Simulation summary

When 3 H added to a Ga vacancy near the interface of a-Al$_{2}$O$_{3}$ deposited on a-InGaZnO$_{4}$ (2.2 Å into the amorphous InGaZnO4 from interface 1) is calculated with r²SCAN (remark: one site in one model; includes a wider rearrangement of the stack; not checked against measurements), the interstitial-H binding energy (positive if bound) relative to 3 separate H_i 4.7 Å into amorphous InGaZnO$_{4}$, Fermi energy at the a-InGaZnO$_{4}$ VBM is -1.37 eV.